First-principles data

Q: What does PET-OMat-S (machine-learned potential) give for Ti3PtSi4 (space group Pm)?
A: The bulk modulus is 139 GPa.